Crystal & Functional & Remark & Result \\
\hline
Cu adatom on a pseudomorphic monolayer of Ir on Cu(111) & transition-state theory on PBEsol & not checked against measurements; probably depends on the cell's size; the added element's arrangement is assumed; the prefactor is assumed, and may be tenfold off; only a scale, as the barrier is under 3 kT & Γ$_{hop}$ per path in the easiest direction at 400 °C 8.9e+11 s⁻¹ \\
single adatom of W on the Mo(110) substrate capped with one pseudomorphic Nb layer & transition-state theory on r²SCAN+rVV10 & not checked against measurements; the added element's arrangement is assumed & Γ$_{hop}$ per path in the easiest direction at 25 °C 230000 s⁻¹; Γ$_{hop}$ per path in the easiest direction at 100 °C 5.2e+06 s⁻¹; Γ$_{hop}$ per path in the easiest direction at 250 °C 1.9e+08 s⁻¹; Γ$_{hop}$ per path in the easiest direction at 400 °C 1.4e+09 s⁻¹ \\
one Al adatom on Al(111) with substitutional Ge at x = 0.25 in the first atomic layer & transition-state theory on PBEsol with r²SCAN+rVV10's prefactor & not checked against measurements; the added element's arrangement is assumed & Γ$_{hop}$ per path in the easiest direction at 25 °C 1.2e+11 s⁻¹ \\
single Mo adatom on the Ru(0001) surface whose outermost layer is one-quarter W & transition-state theory on RPBE with r²SCAN+rVV10's prefactor & not checked against measurements; the added element's arrangement is assumed & Γ$_{hop}$ per path in the easiest direction at 25 °C 0.034 s⁻¹; Γ$_{hop}$ per path in the easiest direction at 100 °C 22 s⁻¹; Γ$_{hop}$ per path in the easiest direction at 250 °C 35000 s⁻¹; Γ$_{hop}$ per path in the easiest direction at 400 °C 2.1e+06 s⁻¹ \\
single W adatom on the Ta(110) surface whose outermost layer is one-quarter In & transition-state theory on r²SCAN+rVV10 & not checked against measurements; a lower route may have been missed; probably depends on the cell's size; the added element's arrangement is assumed & Γ$_{hop}$ per path in the easiest direction at 25 °C 3.4e-16 s⁻¹; Γ$_{hop}$ per path in the easiest direction at 100 °C 1.4e-10 s⁻¹; Γ$_{hop}$ per path in the easiest direction at 250 °C 0.00033 s⁻¹; Γ$_{hop}$ per path in the easiest direction at 400 °C 1.2 s⁻¹ \\
single Ru adatom on the W(110) surface whose outermost layer is one-quarter Si & transition-state theory on r²SCAN+rVV10 & not checked against measurements; the added element's arrangement is assumed & Γ$_{hop}$ per path in the easiest direction at 25 °C 2.4e-07 s⁻¹; Γ$_{hop}$ per path in the easiest direction at 100 °C 0.0017 s⁻¹; Γ$_{hop}$ per path in the easiest direction at 250 °C 40 s⁻¹; Γ$_{hop}$ per path in the easiest direction at 400 °C 11000 s⁻¹ \\
Ag_1 on Pd(100) & transition-state theory on r²SCAN+rVV10 with PBEsol's prefactor & this method missed its lab check on barriers; the slab's magnetism may be an artefact & Γ$_{hop}$ per path in the easiest direction at 25 °C 2700 s⁻¹; Γ$_{hop}$ per path in the easiest direction at 100 °C 170000 s⁻¹; Γ$_{hop}$ per path in the easiest direction at 250 °C 2e+07 s⁻¹; Γ$_{hop}$ per path in the easiest direction at 400 °C 2.7e+08 s⁻¹ \\
Co_1 on Ni(111) & transition-state theory on RPBE & the same calculation in r2SCAN+rVV10 missed its lab check on barriers; only a scale, as the barrier is under 3 kT & Γ$_{hop}$ per path in the easiest direction at 250 °C 2.7e+11 s⁻¹; Γ$_{hop}$ per path in the easiest direction at 400 °C 4.4e+11 s⁻¹ \\